Simulation summary

hydroxylated low-cristobalite SiO2(101) with 4.9 non-geminal silanols per nm², etch step (*O)3SiF + FNO(g) → (*O)2SiF2 + *ONO (FNO breaking the Si-O back bond), cell area 1.63 nm²; HSE06-D3(BJ)//r2SCAN+rVV10 (remark: r2SCAN+rVV10 missed its lab check on barriers; a lower path may exist); E(TS) − E(adsorbed state) 1.00 eV; transition state energy with respect to the separated reactants 0.58 eV; barrier height for the reverse reaction 0.20 eV; maximum energy climb along the reaction path, from any state to a later one 1.00 eV
TiN (Fm-3m), in compression along [110], other stresses relaxed; r2SCAN; [001] lateral strain at a longitudinal compressive strain of 0.8% 0.1 %; [001] lateral strain at a longitudinal compressive strain of 2% 0.3 %; [001] lateral strain at a longitudinal compressive strain of 4% 0.5 %; [001] lateral strain at a longitudinal compressive strain of 6% 0.7 %; [001] lateral strain at a longitudinal compressive strain of 8% 0.9 %; [001] lateral strain at a longitudinal compressive strain of 10% 1.0 %
Al at the coincidence interface of Ru(0001) with Ti-terminated TiN(111), substituting for Ru 3.2 Å from the interface plane, one solute atom per 1.01 nm², matched at 16:13 surface cells, rotated by 13.9°, TiN strained by 0.3% and 0.3%; r2SCAN (remark: not checked against measurements; an idealized interface, with no sites tried inside the TiN); segregation energy relative to a substitutional site in bulk Ru (negative = favorable segregation) -0.27 eV
InGaZnO4 in the amorphous state, O atom (neighbours Ga at 1.91 Å (which has 4 O), Zn at 2.02 Å (4 O), In at 2.04 Å (5 O), In at 2.41 Å (6 O)), no defects, quench #3, broadening = 1 eV, energy calibrated to expt. ZnO peak; LAK with a full core hole on r2SCAN geometries (remark: not checked against measurements; a learned potential made the glass); O K-edge absorption cross section at the 1st of 3 peaks 0.87 Mb; O K-edge XANES peak height (absolute cross section, 2nd of 3 peaks) 0.82 Mb; O K-edge XAS peak height (absolute cross section, 3rd of 3 peaks) 0.83 Mb
elementary step CoH(PF3)4* → Co(PF3)4* + H* at the Co/Si-terminated (100) surface of CoSi; optB88-vdW//rev-vdW-DF2 (remark: the same calculation in rev-vdW-DF2 missed its lab check; no saddle was found on the path); maximum energy along the proposed reaction path, relative to the adsorbed reactant 0.26 eV; maximum energy along the proposed reaction path, relative to the gas-phase reactant -0.69 eV
amorphous Al2O3 with 7.2 OH per nm², inhibitor layer of butyltrihydroxysilane (bound by Si(nBu)(OH)3 + OH* → SiC4H11O3* + H2O), 1.11 nm² cell; HSE06-D3(BJ)//r2SCAN+rVV10 (remark: r2SCAN+rVV10 missed its lab check on layers' densities and losses; one patch of a glass that a learned potential made; sensitive to the site; the slab has a lower form); saturation coverage θ_sat (filled until no sites remain or further molecules gain over 1.2 eV less than the first) 3.6 molecules per nm²
free-standing (101) slab of polar orthorhombic (Pca21) HfO2 with 8 cation layers, polar axis: c, adsorbed HCl: 1 per face, cell area: 36 Å²; one-shot HSE06 on r2SCAN+rVV10 orbitals and geometries (remark: this method missed its lab check; it may have no barrier to the lower form; sensitive to the arrangement of H; only metastable; the k-mesh can miss a band edge); bulk-referenced ionization potential of the positively polarized surface 7.79 eV; ionization energy (IE) from the bulk VBM at the face with negative polarization charge 10.10 eV
gas-phase dissociative ionization e⁻ + BHMeCl → BHCl + CH3⁺ + 2 e⁻; ωB97M-V//ωB97X-D3(BJ) (remark: not checked against measurements); 0 K thermochemical limit for the reaction 14.32 eV
electron-impact ion-pair formation from gas-phase CFCl2Br giving CFCl2⁺ and Br⁻; PBE0-D3(BJ)//ωB97X-D3(BJ) (remark: not checked against measurements); 0 K thermochemical limit for the reaction 7.39 eV
SiN(C(CH3)(NCH3))(CH3) adsorbed on Ni(111); rev-vdW-DF2; minimum bond length from adsorbed-species nitrogen to surface nickel 1.99 Å; minimum bond length from adsorbed-species silicon to surface nickel 2.13 Å; longest C–N bond in the adsorbed species 1.47 Å; C–C bond distance in the adsorbate 1.50 Å; intra-adsorbate N–Si bond length 1.76 Å
Si dangling bond with mixed back-bonding (two O, one Si) near SiO2-covered Si(001), model 2, 0.9 Å into the amorphous SiO2 from interface 1, total charge 0, reaction: Si-H → bare Si + H on a nearby anion; r2SCAN + harmonic transition-state theory (remark: one path at one site in one model; a route with other bond changes is lower; only H's modes are counted; no tunnelling; the same calculation in HSE06 missed its lab check); forward H/D kinetic isotope effect at 125 °C 2.1; forward H/D kinetic isotope effect at 400 °C 1.7; reverse H/D kinetic isotope effect at 125 °C 4.0; reverse H/D kinetic isotope effect at 400 °C 2.5
MgZn7Se8 (F-43m), Zr on Mg's site, an ordered alloy; r2SCAN; Zr–Se nearest-neighbour bond length for charge +2 2.54 Å; displacement of Zr from the lattice site in charge state +2 0.04 Å; Zr–Se nearest-neighbour bond length for charge +1 2.60 Å; displacement of Zr from the lattice site in charge state +1 0.03 Å; Zr–Se nearest-neighbour bond length for charge 0 2.63 Å; displacement of Zr from the lattice site in charge state 0 0.01 Å